Computed values

Q: What does GGA-PBEsol give for a P atom occupying a S lattice site (P_S) (5-fold site) in Mn2SnS4 in Cmmm (on 1 of 16 sublattice sites)?
A: The density of electronic states g(E) within roughly 0.4 eV on either side of the Fermi level is 0.332 states/eV per atom, the total magnetization of the cell is 0.000 μB and the largest local magnetic moment (spin contribution) is 4.054 μB.

Task: estimate the r²SCAN+SOC result for HfZr2TaN4 in P3m1.
Answer: density of electronic states g(E) within roughly 0.4 eV on either side of the Fermi level 0.324 states/eV per atom

Q: What does r²SCAN give for CuAl2O4 in I41/amd (remark: doubtful: it relaxed to a cell whose proportions differ from the given one's by over 8%)?
A: The density of electronic states g(E) within roughly 0.4 eV on either side of the Fermi level is 0.137 states/eV per atom, the spin polarization near EF is -90.97 % and the largest local magnetic moment (spin contribution) is 0.711 μB.

Task: estimate the r²SCAN+SOC result for Sr substituting for Hf (13-fold site) in Hf5Te4 in I4/m (1 in 15).
Answer: density of electronic states g(E) within roughly 0.4 eV on either side of the Fermi level 0.604 states/eV per atom

Q: What does GGA-PBEsol give for a S atom occupying a Te lattice site (S_Te) in AgAuTe in C2/m (doped with 25% sulfur)?
A: The density of electronic states g(E) within roughly 0.4 eV on either side of the Fermi level is 0.190 states/eV per atom.

Task: estimate the r²SCAN result for a Ti atom occupying a Sc lattice site (Ti_Sc) (site 1 of 3) in Sc3MnS6 in R3 (on 1 of 9 sublattice sites).
Answer: density of electronic states g(E) within roughly 0.4 eV on either side of the Fermi level 0.226 states/eV per atom, spin polarization near EF 98.38 %, total magnetization of the cell 13 μB and largest local magnetic moment (spin contribution) 4.291 μB

Q: What does HISS give for Hf6PdAs2 in P31m?
A: The density of electronic states g(E) within roughly 0.4 eV on either side of the Fermi level is 0.422 states/eV per atom.

Q: What does rMGGAC give for a neutral missing Se atom (v_Se) in Bi4SeS2 in R-3m (supercell size: 28 atoms)?
A: The density of electronic states g(E) within roughly 0.4 eV on either side of the Fermi level is 0.241 states/eV per atom.